First-principles data

Q: What does r2SCAN meta-GGA give for the neutral selenium vacancy (next to 1 Cd, 2 Mg and 1 Zn) in monoclinic Mg2CdZnSe4 (space group Cm, No. 8) (relative to the pure elements, supercell of 32 atoms)?
A: The E_form is 3.7 eV.

Task: estimate the vdW-DF3-opt1 result for the monoclinic AgZnInTe3(010) surface (space group Cm, No. 8) (film 8.9 angstroms in thickness).
Answer: electron affinity χ 4.2 eV

Q: What does r2SCAN meta-GGA give for Mn2Co3Si (space group Cmmm)?
A: The total magnetic moment per atom is 1.5 μ_B/atom.

Task: estimate the rev-vdW-DF2 result for rhombohedral YC3O6H3 (space group R3m, No. 160).
Answer: computed largest spacing between adjacent energy levels near the Fermi level 4.031 eV and computed ε(lowest unoccupied) − ε(highest occupied) 4.031 eV

Q: What does PET-OMat-S (machine-learned potential) give for rhombohedral Ti2PdCu2Zn2 (space group R-3m, No. 166)?
A: The stiffness matrix element C44 is 34.38 GPa, the ν (Hill average) is 0.356, the longitudinal wave speed c_L in a polycrystal is 4.791 km s⁻¹, the polycrystalline transverse sound velocity is 2.264 km s⁻¹ and the elastic-constant Debye temperature T_D is 312.6 K.

Task: estimate the r2SCAN meta-GGA result for trigonal In6AsP5 (space group P31m, No. 157).
Answer: longitudinal wave speed c_L in a polycrystal 4.774 km s⁻¹, polycrystalline transverse sound velocity 2.616 km s⁻¹ and elastic-constant Debye temperature T_D 292.5 K

Task: estimate the r2SCAN meta-GGA result for a neutral C-on-Si antisite (site 5 of 7) in TiSi7C8 (space group Cm) (64-atom cell, from the pure elements) (remark: doubtful: the cell isn't fully relaxed).
Answer: E_form 4.1 eV

Task: estimate the r²SCAN+rVV10 result for Ru7Rh2Pt5 (space group P3m1).
Answer: electronic DOS in a window of about ±0.4 eV centered on the Fermi energy 1.157 states/eV per atom

Q: What does DFT (PBEsol) give for the (010) surface of Nb2AsP (space group Imm2) (15.3 Å film)?
A: The work function Φ is 4.6 eV.

Q: What does HSE06 hybrid DFT give for the trigonal LaHfSbO6(11-20) surface (space group P312, No. 149) (film 5.4 angstroms in thickness)?
A: The computed band gap E_g is 4.2 eV.

Task: estimate the r²SCAN+rVV10+SOC result for a two-dimensional structure of monoclinic HfMoSn3Se10 (space group Cm, No. 8) (thickness of 2 layers).
Answer: computed band gap E_g 0.0 eV

Task: estimate the mBEEF result for RbMgCrF6 (space group P312).
Answer: largest atomic spin magnetic moment 2.906 Bohr magnetons